Simulation summary

Cs4Bi2O5 (space group Cm) by LAK -> formation energy per atom -1.51 eV per atom
MoPt2Si3 (space group No. 26) by DFT-HSE06 -> density of electronic states g(E) within roughly 0.4 eV on either side of the Fermi level 0.159 states/eV per atom
(1 0 1) La3Ta2N6 surface (space group No. 139), film 11.9 angstroms in thickness by BEEF-vdW -> density of electronic states g(E) within roughly 0.2 eV on either side of the Fermi level 0.186 states/eV per atom
Hf3RhS6 (space group No. 148) by MACE-MPA-0 (machine-learned potential) -> formation energy per atom -1.36 eV per atom
Fr2GeP2 (space group No. 72) by DFT-HSE06 -> theoretical maximum gap around the Fermi energy 1.758 eV, theoretical occupied-unoccupied gap 1.758 eV
breyite (calcium metasilicate) (space group No. 2), Pb_Si defect (site 2 of 3), 1/6 substitution by DFT-HSE06 -> a 6.858 Å, b 6.838 Å, cell parameter along the c axis 9.385 Å, average nearest-neighbor distance at the 4-coordinate dopant site 2.037 Å, relative change in mean atomic volume 4.375 %
(1 0 0) Zr2PtSi2 surface (space group No. 127), film 9.5 angstroms in thickness by DFT-PBEsol -> E_vac − E_F 3.64 eV
Hf3C2Sb (space group No. 194), Sb_Hf[0] defect (3-fold site), supercell of 48 atoms by HSE03 -> density of electronic states g(E) within roughly 0.4 eV on either side of the Fermi level 0.290 states/eV per atom
Y5Ni2Sn (space group No. 69), Vac_Sn[0] defect, supercell of 32 atoms by DFT-PBEsol -> density of electronic states g(E) within roughly 0.4 eV on either side of the Fermi level 1.046 states/eV per atom
(1 1 0) YPtGa4 surface (space group No. 63), film 12.2 angstroms in thickness by PET-MAD-S 1.6 (machine-learned potential) -> γ_surf 1.23 J/m²
Au5Cu3Sn8 (space group P3m1) by DFT-r2SCAN -> a 4.281 Å, cell parameter along the c axis 21.45 Å
RuSn2 (space group No. 140), W_Sn defect, 1/16 substitution by DFT-r2SCAN -> density of electronic states g(E) within roughly 0.4 eV on either side of the Fermi level 0.548 states/eV per atom
In3Al2NP4 (space group Cm), neutral P vacancy (next to 2 Al and 2 In), 30-atom cell by DFT-HSE06 -> theoretical occupied-unoccupied gap 0.000 eV
Zr2V3Pt (space group No. 194), Pt_Zr[0] defect, supercell of 36 atoms by r2SCAN+SOC -> density of electronic states g(E) within roughly 0.4 eV on either side of the Fermi level 0.949 states/eV per atom
InGa5Sb6 (space group P2), Si substituting for Sb (next to 3 Ga and 1 In), 1 in 12 by DFT-HSE06 -> theoretical maximum gap around the Fermi energy 0.690 eV, theoretical occupied-unoccupied gap 0.000 eV
(0 1 0) Y3Sc2InN6 surface (space group No. 65), film 14.2 angstroms in thickness by DFT-HSE06 -> theoretical direct gap E_g,dir 1.366 eV
(0 1 0) wurtzite-stannite Ag2ZnGeS4 surface, film 13.9 angstroms in thickness by HSE03 -> IP 5.81 eV
(11-20) ScTlGeCl6 surface (space group No. 149), film 13.4 angstroms in thickness by DFT (LDA) -> IP 6.80 eV
BaMgY2O5 (space group Immm), (100) surface, 5.6 Å film by DFT-r2SCAN -> IP 3.91 eV
La2MoO6 (space group No. 14), Vac_O[0] defect (site 3 of 3), 36-atom supercell, elemental reference states by DFT-PBEsol (remark: doubtful: two programs disagree under PBEsol) -> formation energy 4.26 eV
ReCl2Br2 (space group No. 71), Cl_Br[0] defect (site 1 of 2), supercell of 30 atoms by r2SCAN+rVV10 -> theoretical maximum gap around the Fermi energy 1.236 eV, theoretical occupied-unoccupied gap 1.236 eV
Sc5SbSe4 (space group No. 71) by r2SCAN+SOC (remark: doubtful: it includes the strain energy of another functional's geometry) -> formation energy per atom -1.67 eV per atom
BaRhAl6 (space group P4/mmm), Ga substituting for Al (next to 5 Al), 1 in 24 by r2SCAN+SOC -> density of electronic states g(E) within roughly 0.4 eV on either side of the Fermi level 0.359 states/eV per atom
ordered LaPt4CuAl1.5Ga0.5 (space group No. 6) by DFT-PBEsol -> mean atomic volume 17.0 A^3/atom
AgCuAl2Te4 (space group No. 121) by WC -> direction-averaged hole mass m_h (harmonic mean) 0.199 m₀
BaIr2B2 (space group No. 139), C_i[0] defect, supercell of 25 atoms by BLYP -> density of electronic states g(E) within roughly 0.4 eV on either side of the Fermi level 0.318 states/eV per atom
Fe13Ge3 (space group No. 221), Au_Ge defect, 1/6 substitution by DFT-r2SCAN -> density of electronic states g(E) within roughly 0.4 eV on either side of the Fermi level 0.628 states/eV per atom, spin polarisation of the electronic states near the Fermi level -45.29 %, net magnetic moment of the simulation cell (spin only) 68.57 μB, maximum site-projected spin moment 2.863 μB
RuCo2PtAl4 (space group No. 166), Vac_Co[0] defect, supercell of 32 atoms by r2SCAN+rVV10 -> density of electronic states g(E) within roughly 0.4 eV on either side of the Fermi level 0.339 states/eV per atom
CdSnO2 (space group P21/m) by DFT-PBEsol -> theoretical electronic band gap 0.89 eV
ordered BaAu2Si0.5Ge0.5S2Se2 (space group No. 3) by MACE-MPA-0 (machine-learned potential) -> shear modulus (VRH average) 5.10 GPa, VRH-averaged elastic modulus E 13.82 GPa, largest normal-mode wavenumber at the simulation cell's Brillouin-zone center 465.3 cm-1, mixing energy relative to BaAu2GeS2Se2 and BaAu2SiS2Se2 in the P21212 structure -0.332 meV per atom, Poisson's ratio (Voigt–Reuss–Hill average) 0.356, longitudinal sound speed in the polycrystalline material 1.946 km/s
(0 1 0) Rb4Au2O surface (space group No. 12), film 6.5 angstroms in thickness by r2SCAN+D3(BJ) -> theoretical electronic band gap 1.38 eV
Mg2PN3 (space group No. 36), In_P defect, 1/8 substitution by mBEEF -> net magnetic moment of the simulation cell (spin only) 1.999 μB, maximum site-projected spin moment 0.451 μB